Computed values

At the r²SCAN level, the antiphase boundary on (110) in GaP (F-43m) (after sliding sideways from the ideal structure, under 3% tensile strain along the plane's normal, counting the work against that constant stress, repeated every 30 Å) (remark: not checked against measurements) shows a calculated band gap narrowing of 0.446 eV, a valence band edge relative to the perfect crystal's of 0.285 eV and a conduction band edge relative to the perfect crystal's of -0.161 eV.
At the r²SCAN on PBEsol geometries level, chemical (antisite) disorder in Si2 W1 (I4/mmm, tetragonal) (long-range order parameter S = 0.90, with 1 fully ordered and 0 fully disordered) shows a density of states at the Fermi level of 0.20 states/(eV atom) and an energy above the perfect crystal of 0.164 eV/atom.
At the r²SCAN+rVV10 level, bis(acetylacetonato)dioxomolybdenum adsorbed on clean (001) surface of C54-TiSi₂ (1.57 nm² surface unit cell) (remark: not checked against measurements; includes a rearrangement of the surface; the slab has a lower form) shows a molecular adsorption energy (negative if bound) of -4.74 eV.
At the rev-vdW-DF2 level, a van der Waals stack of 5 MoS₂ sheets in the order AbA, CaC, AcA, CaC, AbA (stacking written from the bottom layer up, anion sites capitalized) (remark: not checked against measurements) shows a valence band maximum relative to the vacuum above of -5.598 eV and a conduction band minimum relative to the vacuum above of -4.658 eV.